{"compound": "short-circuited Rh(111)/Hf0.5Zr0.5O2(111)/Rh(111) capacitor with the film in the ferroelectric Pca2_1 phase", "system": "6 cation planes thick, ordered alloy, fcc Rh strained to fit the film, abrupt single-domain model, polarization counted from cubic fluorite, with 1/2 O removed and 1/2 N added for each outermost cation at its top interface, polarized away from the top interface", "method": "PBEsol on r2SCAN+rVV10 geometries", "remark": "not checked against measurements; includes any change in the interface's reconstruction", "energy change from the stoichiometric interface (relative to O2 and N2 at 0 K, uncorrected) [eV per O replaced]": 2.20}